Calculated properties

## Σ11 (113)[1-10] symmetric tilt grain boundary in CsCl-type RuAl
PBEsol + Landauer transport results
remark: the same calculation in r2SCAN missed its lab check on pure metals' clean boundaries
specific resistance (resistance × area): 0.583 fΩ m²
average electron reflection coefficient: 43.8 %
specific Landauer conductance (per unit area): 0.7521 ×10¹⁵ S/m²

## Ru(0001), with a quarter layer of O in hcp hollows (2×2), MoOCl4 adsorbed, 1.01 nm² cell, gas at 10 Pa
transition-state theory on rev-vdW-DF2//r²SCAN+rVV10 results
remark: not checked against measurements
common logarithm of the fraction of sites occupied by the intact molecule at equilibrium at 250 °C, disregarding reactions: 0.0

## monoclinic zirconium(IV) oxide [No. 14], N interstitial defect, charge 0, spin 1/2, about C1 symmetry, nucleus: O with 3 Zr at 2.05 to 2.13 Å, 3.68 Å from the atom with the most spin
r²SCAN on HSE06 geometries results
remark: this charge is never the stable one
¹⁷O quadrupole coupling constant: -0.83 MHz
Voronoi spin population of the atom: 0.010 electrons

## Cu in place of one Si atom 4.5 Å below the Si-terminated hexagonal MoSi2(10-11) surface
RPBE on rescaled rev-vdW-DF2 geometries results
remark: the same calculation in rev-vdW-DF2 missed its lab check on pure metals
substitution energy of Cu for Si relative to bulk Cu and bulk Si: 1.13 eV

## beta-trisilicon tetranitride, migration of the Be interstitial, path: the lowest for long-range travel along one line, charge +2
PBEsol results
remark: a rival form or path lies close; not checked against measurements
lowest principal value of the migration dipole tensor, P_saddle − ⟨P_ground⟩ with the ground state averaged over its orientations (positive when it dilates the lattice): -8.8 eV
second-largest eigenvalue of the migration dipole tensor P_sad − ⟨Pgs⟩, ground state averaged over its orientations, positive sign for dilation: -7.8 eV
max. principal value of the migration dipole tensor, transition state minus orientational average of the ground state (> 0 for expansion): -0.1 eV

## CHOH(ads) → HCO(ads) + H(ads) on the Ni(111) surface
r²SCAN+rVV10//rev-vdW-DF2 results
remark: not checked against measurements
ΔE_rxn (species adsorbed separately): -0.54 eV

## gas-phase dissociative electron attachment e⁻ + InEtCl → InEt + Cl⁻
PBE0-D3(BJ)//ωB97X-D3(BJ) results
remark: not checked against measurements
thermochemical threshold at 0 K: -0.55 eV

## cubic cobalt monosilicide [No. 198], freestanding 1.1 nm (100) film, 20 atomic layers, Co/Si termination on both surfaces, each cut 0.87 Å above the next Co/Si layer, ordered H adlayer on the top surface at 5.2 atoms/nm², T = 300 K, transport along the higher-conductance in-plane <100> direction
RPBE on rescaled r²SCAN geometries results
remark: not checked against measurements; functionals differ widely on its moments
ballistic conductance per unit width: 4.16 G₀/nm
ballistic conductance per unit area: 0.289 ×10¹⁵ S/m²
ballistic G/A as a fraction of the bulk value: 3.84
σ/σ_bulk in the constant relaxation time approximation with τ = τ_bulk: 3.26
G↑/(G↑ + G↓) in the ballistic limit (↑ = majority spin): 57 %
fraction of the adsorbate-free film's ballistic conductance along the same lattice direction: 0.997

## hexagonal zirconium boride [No. 191], migration of the Cu interstitial
r²SCAN results
Bader atomic charge of copper in the transition-state configuration: -0.36 e
magnetic moment of Cu at the transition state: 0.0 μ_B
V_rel (saddle point): 17.5 Å^3
nearest copper-boron distance at the transition state: 2.01 Å
nearest copper-zirconium distance at the transition state: 2.08 Å

## amorphous Al2O3 with 7.2 F atoms/nm², surface Al atom (bonded to F and 4 O, and to O of the adsorbate; 1.8 Å below the adsorbate-free surface's top heavy atom) beside intact adsorbed CoCp(CO)2, at a coverage of 0.90/nm²
PBEsol ΔSCF on r²SCAN+rVV10 geometries results
remark: its lab check passed, but had no case like this; one small patch, and a learned potential made the glass; the surface is metastable, as it has a lower form; a bond of the surface opens
Al 2p3/2 binding energy shift relative to the substrate peak: 0.54 eV

## unsupported 6-cation-layer HfO2 (010) slab cleaved from the monoclinic P21/c phase, bare slab subjected to a biaxial strain of -1.5%
r²SCAN+rVV10 results
remark: not checked against measurements
ECN of cation layer 1 from each surface, averaged over the two sides: 5.3
ECN of cation layer 2 from each surface, averaged over the two sides: 6.5
ECN of cation layer 3 from each surface, averaged over the two sides: 6.6

## methylated amorphous SiO2 (a model of SiOCH), with 2.8 Si-CH3 and 1.4 OH per nm², reaction [C4H9O3P]H* + MoCl5 → [C4H9O3P]MoCl4* + HCl at a full inhibitor layer of butylphosphonic acid (bound by BuPO3H2 + OH* → PC4H10O3* + H2O; 0.7 per nm²), 1.45 nm² cell, gas at 10 Pa
transition-state theory on optB88-vdW//r²SCAN+rVV10 results
remark: not checked against measurements; a chelated product may be lower; one patch of a glass that a learned potential made; the slab may have a lower form; with estimated vibrations
log10 of the reverse rate constant in s⁻¹ at 400 °C: 11.0
Arrhenius desorption energy E_des of the gaseous product, T = 400 °C: 0.45 eV
log10(k_des/s⁻¹) of the gaseous product at 400 °C: 10.4

## S-site Pb in free-standing 2H-WS2 single layer
HSE06 results
favored charge state with the Fermi energy at the gap centre: 0.00 e
maximum stable defect charge q_max: 1 e
smallest stable q (signed): -1 e

## reaction Rh(EtCp)(cod)* + O* → Rh(cod)* + cyclo[C(CH2CH3)(O)CHCHCHCH]* on Rh(111), cod: 1,5-cyclooctadiene
RPBE//rev-vdW-DF2 results
remark: the path may rise further; only an estimate, as no saddle converged
barrier height from the separately adsorbed reactants: 0.68 eV

## gaseous InH2(iBu)
PBE0-D3(BJ) results
molecular dipole: 1.10 D
highest occupied molecular orbital eigenvalue, ε_HOMO: -7.09 eV
theoretical E_LUMO − E_HOMO: 5.59 eV
zero-point vibrational energy: 347.3 kJ mol⁻¹
molar entropy under standard conditions of pressure, 298 K: 375 J/(mol K)
harmonic wavenumber of the most intense infrared absorption: 1774 1/cm

## nitrogen substituting for oxygen in amorphous indium gallium zinc oxide (In:Ga:Zn = 5:1:3), on a threefold-coordinated O site with Zn (1.91, 1.99 Å) and In (2.25 Å) neighbors in the pristine host
HISS results
remark: a learned potential made the glass; not checked against measurements, and a related check on crystals missed; one site in one model
(+/-) charge transition level below the CBM: 0.61 eV
(+/-) charge transition level above the VBM: 2.18 eV

## wurtzite Al0.75Sc0.25N with Ca on 4.17% of the cation sites and Si on 4.17% of the cation sites, stress-free, one quasi-random Al32Sc12Si2Ca2N48 cell, single domain
r²SCAN+rVV10 results
remark: not checked against measurements
elastic constant C11: 310 GPa
elastic constant C12: 148 GPa
elastic constant C13: 126 GPa
elastic constant C33: 245 GPa
elastic constant C44: 99 GPa

## Al3Zr [I4/mmm], Cl on Al's site, the 4d Al site, D023 structure
PBEsol + defect scattering theory results
remark: not checked against measurements
isotropic average of the dilute-limit defect resistivity per at.%: 38.0 μΩ cm per at.%

## adsorbate-free Si(001)-(2×1) strained biaxially by −1.5% in the surface plane, reaction Si2H6(g) → SiH3* + SiH3* (dissociative adsorption; the two halves go to facing atoms of two dimer rows) at whichever two nearby dimer atoms give the lowest path (bare Si and bare Si), in-plane supercell area 2.29 nm²
transition-state theory on rev-vdW-DF2//r²SCAN+rVV10 results
remark: r2SCAN+rVV10 missed its lab check on barriers; a state with two lone dangling bonds may have a lower, spin-polarized form
decadic logarithm of the rate per available site in 1/s, from the gas phase over the barrier, at 1 Torr and 400 °C: 2.0
decadic logarithm of the rate per available site in 1/s, from the gas phase over the barrier, at 1 Torr and 600 °C: 2.0
decadic logarithm of the rate per available site in 1/s, from the gas phase over the barrier, at 1 Torr and 800 °C: 2.1
decadic logarithm of the rate per available site in 1/s, from the gas phase over the barrier, at 1 Torr and 1000 °C: 2.1
log10 of the rate coefficient in s⁻¹ for crossing the barrier out of the adsorbed state at 400 °C: 8.6
log10 of the rate coefficient in s⁻¹ for crossing the barrier out of the adsorbed state at 600 °C: 9.4

## reaction Si2H6* + Br* → SiH3SiH2* + HBr* on the Mo(111) surface
r²SCAN+rVV10//rev-vdW-DF2 results
remark: not checked against measurements
ΔE_rxn (species adsorbed separately): 1.00 eV

## F-43m 3C-SiC with 1.56% Al occupancy of the C site (7.6×10²⁰ cm⁻³), periodic charge-neutral doping, pristine r2SCAN lattice constants, SOC not included
r²SCAN results
remark: not checked against measurements
theoretical mean energy of the lowest minority-spin impurity band in the gap (above the valence band edge): 1.13 eV
theoretical bottom of the lowest minority-spin impurity band in the gap (above the valence band edge): 0.98 eV
theoretical top of the lowest minority-spin impurity band in the gap (above the valence band edge): 1.58 eV
occupation of the lowest in-gap minority-spin impurity band: 96 %
share on Al of the lowest minority-spin impurity band in the gap: 20 %
percentage of the lowest-energy minority-spin dopant-induced gap band residing on atoms next to aluminum: 33 %

## ZnInGaO4 [R3m], Sn on In's site, ordered model, charge +1, no free-carrier scattering, 1e20 defects/cm³, averaged over directions
HSE06 (partly with r²SCAN force constants) + T-matrix and Boltzmann transport results
remark: the same calculation in r2SCAN missed its lab check on dopants that give free carriers; the real, disordered material conducts heat much less well
κ_lat at 300 K with the defects modeled as pure mass disorder: 25.4 W m-1 K-1

## a-In–Ga–Zn–O with cation ratio In:Ga:Zn = 5:1:6, Zn atom (bonded to 4 O at 1.87 to 2.03 Å), melt-quench model no. 3, without defects
LAK on r²SCAN geometries results
remark: such values missed their lab check; a learned potential made the glass
C_Q(⁶⁷Zn): -19.9 MHz

## a free-standing (0001) film of 4 cation layers cut from hexagonal (P-3m1) La2O3, indexed on a 3.9 × 3.9 × 6.1 Å cell, bare
one-shot HSE06 on r²SCAN+rVV10 orbitals and geometries results
remark: not checked against measurements; the k-mesh can miss a band edge
two-surface average ionization energy (IE): 6.46 eV
E_vac − E_CBM averaged over both faces: 1.03 eV
theoretical electronic band gap (counting any surface states): 5.44 eV

## third transition state (TS3) in the mechanism by which H3PO4 breaks the In–Sb bond of InCl2(H2O)-SbH2 (a cluster representing InSb) in water, 3 further explicit waters, etchant at 1 mol/L, a path on which the metal first binds the new group; at this point: In-Sb breaks
ωB97M-V/SMD//B3LYP-D4 results
WBI of the In–Sb bond to the leaving group: 0.10
IAO partial charge of the central In: 1.31 e
IAO partial charge of the leaving antimony atom: 0.37 e

## one In atom on free-standing pristine monolayer 1T-SnS2
r²SCAN+rVV10 results
remark: this method missed its lab check; may not be converged
ΔETS for atom permeation, referenced to the gas-phase atom: 1.37 eV
saddle-point energy for In permeation through the sheet, relative to bulk In: 4.01 eV

## clean (110) surface of tungsten, (cyclopentadienyl)tris(dimethylamido)hafnium adsorbed, supercell area 1.13 nm², p_gas = 10 Pa
transition-state theory on r²SCAN+rVV10 results
remark: crowded by its periodic images; the adsorbed molecule has a nearly broken bond
common logarithm of the fraction of sites occupied by the intact molecule at equilibrium at 250 °C, disregarding reactions: 0.0

## zinc-blende GaAs [F-43m], Cr on Ga's site, net spin 3 μB at charge 0 and 4 μB at charge -1
r²SCAN results
remark: this method missed its lab check
(0/-) charge transition level above the VBM: 0.68 eV
(0/-) charge transition level below the CBM: 0.28 eV
measured: GaAs (F-43m): defect level above the valence band = 0.81 eV (for Cr, single acceptor (0/-)), defect level below the conduction band = 0.63 eV (for Cr, acceptor)

## gas-phase reaction SbH2(OH) → SbH2 + OH
PBE0-D3(BJ) results
remark: not checked against measurements
reaction enthalpy for bond cleavage at 298 K: 308.8 kJ mol⁻¹
ΔS of reaction at T = 298 K and p = 1 bar: 144 J/(mol K)

## gaseous Mn(CO)4, name: tetracarbonylmanganese
ωB97M-V//ωB97X-D3(BJ) results
remark: a ground state's spin is unsure
change in electronic energy from doublet to quartet: 0.08 eV

## gaseous EtCp, name: ethylcyclopentadienyl radical
PBE0-D3(BJ)//ωB97X-D3(BJ) results
remark: a ground state's spin is unsure
AIE: 7.82 eV

## a-In–Ga–Zn–O with cation ratio In:Ga:Zn = 1:1:4, In atom (with a share of the trapped electrons; neighbours O at 2.08, 2.18, 2.20 and 2.32 Å; nearest metal Zn at 3.10 Å; 3.29 Å from the defect) at an O vacancy holding one H (charge -1; as H on metal; the missing O was bonded to 4 Zn; nearest metals Zn at 1.9 Å, Zn at 2.1 Å, Zn at 2.1 Å, Zn at 2.8 Å and Zn at 3.0 Å)
LAK on r²SCAN geometries results
remark: such values missed their lab check, which had only other elements; a learned potential made the glass; it may ionize in a larger cell; metals trap two of the electrons, and in HSE06 such forms are almost never as stable as charge +1
quadrupole coupling constant C_Q of ¹¹⁵In: -242 MHz
electric-field-gradient (EFG) asymmetry η: 0.48